Computed values

SevenNet-0 (machine-learned potential) gives Ga4PAsSb2 in #8 ((001) in-plane biaxial strain of +1.6%) a strain energy of 2.789 meV/atom and a ⟨σ∥⟩ (tension positive) of 1.077 GPa.